First-principles data

With r2SCAN+rVV10, we obtain for Rb₂Ag₂BaCl₆ [C2/m, monoclinic] an effective mass of electrons of 0.50 m₀.

With r2SCAN+rVV10, we obtain for Ba₂GeSe₂S₂ [P2₁/m, monoclinic] an effective mass of electrons of 0.65 m₀.

Calculations on Sr4BiAsI2 [P2/m] with r2SCAN+rVV10 yield an effective mass of electrons of 0.41 m₀.

With r2SCAN+U, we obtain for Fe2(SeO3)3 [P63/m] an effective mass of electrons of 33.00 m₀.

With r2SCAN+rVV10, we obtain for C₁₆H₁₂Ca₃N₂O₁₆ [P1̄, triclinic] an effective mass of electrons of 5.90 m₀.

Calculations on Na₃Mg₂CoO₆ [C2/m, monoclinic] with r2SCAN+U yield an effective mass of electrons of 4.40 m₀.

Calculations on SrGe₃Cl₈ [Cm, monoclinic] with r2SCAN+rVV10 yield an effective mass of electrons of 0.84 m₀.

With HSE06 with spin–orbit coupling, we obtain for AgCuIn₂Se₄ [I4̄2m, tetragonal] an effective mass of electrons of 0.09 m₀.